Computed values

r²SCAN predicts that Sc6Ni2Si (Immm) has a plasma frequency of 1.47 eV, a rms Fermi velocity of 1.61 ×10⁵ m/s, a resistivity times mean free path of 40.6 ×10⁻¹⁶ Ω m², a lowest plasma frequency of 1.38 eV, a highest plasma frequency of 1.52 eV and a resistivity times mean free path along best axis of 38.6 ×10⁻¹⁶ Ω m². r²SCAN predicts that SrZnGe (P6₃/mmc, #194) has a plasma frequency of 2.19 eV, a rms Fermi velocity of 4.51 ×10⁵ m/s, a resistivity times mean free path of 50.8 ×10⁻¹⁶ Ω m², a lowest plasma frequency of 1.50 eV, a highest plasma frequency of 2.46 eV and a resistivity times mean free path along best axis of 42.9 ×10⁻¹⁶ Ω m². r²SCAN predicts that LaCuGa₂Al₄ (P4/mmm, #123) has a plasma frequency of 3.72 eV, a rms Fermi velocity of 6.49 ×10⁵ m/s, a resistivity times mean free path of 25.2 ×10⁻¹⁶ Ω m², a lowest plasma frequency of 3.23 eV, a highest plasma frequency of 3.95 eV and a resistivity times mean free path along best axis of 23.4 ×10⁻¹⁶ Ω m². r²SCAN predicts that Ta₆VOs (I4/mmm, #139) has a plasma frequency of 5.55 eV, a rms Fermi velocity of 5.14 ×10⁵ m/s, a resistivity times mean free path of 8.76 ×10⁻¹⁶ Ω m², a lowest plasma frequency of 4.22 eV, a highest plasma frequency of 6.11 eV and a resistivity times mean free path along best axis of 7.21 ×10⁻¹⁶ Ω m². r²SCAN predicts that Hf₂Mn₃Ni (R3̄m, #166) has a plasma frequency of 3.50 eV, a rms Fermi velocity of 3.24 ×10⁵ m/s, a resistivity times mean free path of 14.4 ×10⁻¹⁶ Ω m², a lowest plasma frequency of 3.34 eV, a highest plasma frequency of 3.79 eV and a resistivity times mean free path along best axis of 12.6 ×10⁻¹⁶ Ω m². r²SCAN predicts that ScNiRhAu (Pmmm, #47) has a plasma frequency of 3.98 eV, a rms Fermi velocity of 3.43 ×10⁵ m/s, a resistivity times mean free path of 12.6 ×10⁻¹⁶ Ω m², a lowest plasma frequency of 3.77 eV, a highest plasma frequency of 4.17 eV and a resistivity times mean free path along best axis of 11.4 ×10⁻¹⁶ Ω m². r²SCAN gives NiPdAu (P4/nmm, #129) a plasma frequency of 6.31 eV, a rms Fermi velocity of 6.54 ×10⁵ m/s, a resistivity times mean free path of 9.24 ×10⁻¹⁶ Ω m², a lowest plasma frequency of 5.91 eV, a highest plasma frequency of 6.50 eV and a resistivity times mean free path along best axis of 8.35 ×10⁻¹⁶ Ω m². r²SCAN gives LaRhGe (P2₁/c, #14) a plasma frequency of 1.97 eV, a rms Fermi velocity of 3.45 ×10⁵ m/s, a resistivity times mean free path of 46.5 ×10⁻¹⁶ Ω m², a lowest plasma frequency of 1.70 eV, a highest plasma frequency of 2.39 eV and a resistivity times mean free path along best axis of 33.4 ×10⁻¹⁶ Ω m². r²SCAN predicts that VCrP₂ (P3̄m1, #164) has a plasma frequency of 1.72 eV, a rms Fermi velocity of 3.27 ×10⁵ m/s, a resistivity times mean free path of 56.3 ×10⁻¹⁶ Ω m², a lowest plasma frequency of 1.61 eV, a highest plasma frequency of 1.93 eV and a resistivity times mean free path along best axis of 46.6 ×10⁻¹⁶ Ω m². r²SCAN gives BaMg₈Al₄ (I4/mmm, #139) a plasma frequency of 4.82 eV, a rms Fermi velocity of 7.53 ×10⁵ m/s, a resistivity times mean free path of 17.2 ×10⁻¹⁶ Ω m², a lowest plasma frequency of 3.90 eV, a highest plasma frequency of 6.26 eV and a resistivity times mean free path along best axis of 11.3 ×10⁻¹⁶ Ω m². r²SCAN predicts that Nb₄Ir₅Zn (P4/mmm, #123) has a plasma frequency of 6.59 eV, a rms Fermi velocity of 6.07 ×10⁵ m/s, a resistivity times mean free path of 7.38 ×10⁻¹⁶ Ω m², a lowest plasma frequency of 5.25 eV, a highest plasma frequency of 7.17 eV and a resistivity times mean free path along best axis of 6.00 ×10⁻¹⁶ Ω m². r²SCAN predicts that Sr₂Pt₃Al₄Si (P4̄m2, #115) has a plasma frequency of 4.83 eV, a rms Fermi velocity of 6.07 ×10⁵ m/s, a resistivity times mean free path of 13.6 ×10⁻¹⁶ Ω m², a lowest plasma frequency of 2.25 eV, a highest plasma frequency of 5.70 eV and a resistivity times mean free path along best axis of 9.91 ×10⁻¹⁶ Ω m².